First-principles data

Task: estimate the DFT (r2SCAN) result for KB6 [Pm-3m, no. 221].
Answer: G-modulus 113 GPa and Young's modulus of elasticity 267 GPa

Q: What does DFT (r2SCAN) give for VCr2B2C [Cmmm, no. 65] (spin-paired calculation)?
A: The G-modulus is 215 GPa and the Young's modulus of elasticity is 526 GPa.

Task: estimate the DFT (r2SCAN) result for SrIr2GeAs [P4/nmm, no. 129].
Answer: G-modulus 42 GPa and Young's modulus of elasticity 104 GPa

Task: estimate the DFT (r2SCAN) result for Ta4V3 [P6/mmm, no. 191].
Answer: G-modulus 60 GPa and Young's modulus of elasticity 165 GPa

Task: estimate the r²SCAN+rVV10 result for r-BS [R-3m, no. 166].
Answer: G-modulus 48.4 GPa and Young's modulus of elasticity 114 GPa

Task: estimate the DFT-PBE result for delafossite CuAlO2 [R-3m, no. 166].
Answer: G-modulus 80 GPa and Young's modulus of elasticity 207 GPa

Q: What does DFT (r2SCAN) give for Ruddlesden-Popper Sr3Co2O7?
A: The G-modulus is 69 GPa and the Young's modulus of elasticity is 177 GPa.

Task: estimate the DFT (r2SCAN) result for HfNb3Re4C2 [P4mm, no. 99].
Answer: G-modulus 158 GPa and Young's modulus of elasticity 400 GPa

Task: estimate the DFT (r2SCAN) result for Gd3AuN [Pm-3m, no. 221].
Answer: G-modulus 50 GPa and Young's modulus of elasticity 128 GPa

Q: What does DFT (r2SCAN) give for NiBe [Pm-3m, no. 221]?
A: The G-modulus is 71 GPa and the Young's modulus of elasticity is 190 GPa.
When NiBe (Pm-3m) is measured, the Young's modulus is 186 GPa (B2).

Q: What does DFT (r2SCAN) give for C15 HfNi2 [Fd-3m, no. 227]?
A: The G-modulus is 94.9 GPa and the Young's modulus of elasticity is 245 GPa.

Q: What does DFT (r2SCAN) give for YScB8 [P4/mbm, no. 127]?
A: The G-modulus is 125 GPa and the Young's modulus of elasticity is 306 GPa.